With r²SCAN+rVV10, we obtain for a free-standing (010) film of 6 cation layers cut from polar orthorhombic (Pca21) HfO2 (polar axis c, with 1 × (O replaced by NH) on each face per 26 Å² cell) (remark: not checked against measurements) a γ_surf (mean of both faces, relative to the crystal and free NH3 and H2O at 0 K) of 3.0 J m-2, an energy with respect to the bulk monoclinic (P21/c) phase and isolated NH3 and H2O molecules at 0 K of 872.0 meV per cation, a bulk energy of the parent phase with respect to monoclinic P21/c bulk of 44.8 meV per cation and a ΔE per O → NH substitution vs. the bare slab (NH3 in, H2O out, negative if favorable) of 1.136 eV.